DFT results

DFT (r2SCAN) predicts that an O atom (bonded to 4 In; 3.27 Å from the defect) at an O vacancy (charge +2; the missing O was bonded to 2 In, 1 Ga and 1 Zn; nearest metals Zn at 2.5 Å, In at 2.8 Å, Ga at 2.8 Å, In at 3.3 Å and In at 3.5 Å) in amorphous In-Ga-Zn-O (In:Ga:Zn = 3:2:1) (remark: not checked against measurements; a learned potential made the glass; includes a lasting rearrangement of the glass; without the cell's charged background, about 0.2 eV higher per unit of positive charge; with the core hole its sign may differ) has an initial-state O 1s core-level binding energy shift relative to the O average in the defect-free film of -0.39 eV and an O 1s binding energy shift in the initial-state approximation, relative to the same atom without the defect of 0.07 eV.
r2SCAN+rVV10 gives (2,4-dimethylpentadienyl)(ethylcyclopentadienyl)ruthenium adsorbed on bare β-Mo2N(001) (coverage 0.69 per nm², intact) (remark: this method missed its lab check; partly dissociated, with a bond stretched by over 18%; the surface is metastable, as it has a lower form) a binding energy to the surface (negative if bound) of -3.08 eV.